Calculated properties

PBEsol gives PbCdSn2Te4 in Imma an a of 8.813 angstrom, a lattice constant b of 8.883 angstrom, a length of lattice vector c of 12.52 angstrom, a mass density of 7.231 g/cm3, an average nearest-neighbor distance ⟨d_NN⟩ of 3.102 angstrom and an average distance from Te to its 6 nearest neighbors of 3.130 angstrom. HSE06 gives a neutral missing Se atom (v_Se) (4-fold site) in CsCu4Se3 in P4/mmm (32-atom cell, from the pure elements) (remark: doubtful: it includes the strain energy of another functional's geometry) a formation energy of 1.9 eV.